| Crystal | Symmetry | System | Functional | Remark | Result |
|---|---|---|---|---|---|
| La2CoCuSi4 | Amm2 | - | DFT (PBEsol) | - | formation enthalpy -0.8 eV/atom |
| trigonal SnPtHf₆ | P3, No. 143 | - | r2SCAN meta-GGA | - | density 14.07 g/cc; mean nearest-neighbour distance 2.793 Å; unit-cell parameter a 7.739 Å; unit cell dimension c 9.449 Å |
| tetragonal PdPt₉Mg₂ | P4/mmm, No. 123 | - | r2SCAN meta-GGA | - | formation enthalpy -0.4 eV/atom |
| monoclinic Ba₂TeSeS₂ | Pm, No. 6 | - | MS-PBEl | doubtful: it includes the strain energy of another functional's geometry | formation enthalpy -1.4 eV/atom |
| orthorhombic HgPbSe₂ | Pmc2₁, No. 26 | - | AM05 | doubtful | electron effective mass m* 0.55 m0 |
| tetragonal Bi₂GdO₄Cl | P4/mmm, No. 123 | - | AM05+U | - | maximum spin magnetic moment on a single atom 6.859 μB |
| zircon-type VLuO₄ | I4₁/amd, No. 141 | -1% uniaxial strain along [110] | DFT (PBEsol) | - | electron effective mass m* 1.09 m0 |
| YMoN3 | Ama2 | - | BEEF-vdW | - | computed min. direct gap 1.397 eV |
| Ni4PdAgIn6 | P2/m | - | r2SCAN meta-GGA | - | mean atomic volume 19 Å³/atom |
| triclinic C₁₄H₁₂O₈S₄ | P1̄, No. 2 | - | HSE06+D3 | - | first-shell C bond distance (max.) 1.484 Å |
| Ti2CoPd2Si4 | P-3m1 | +1.6% uniaxial strain along [11-20] | r2SCAN+rVV10 | - | DOS near EF (about ±0.2 eV) 0.592 states/eV per atom; ΔE vs. the undeformed cell 1.720 meV/atom; uniaxial stress (tension positive) 2.159 GPa |
| orthorhombic Nb₂SeS | Pmm2, No. 25 | Pmm2 order with 25% unlike pairs | DFT-LDA | - | DOS near EF (about ±0.4 eV) 0.674 states/eV per atom |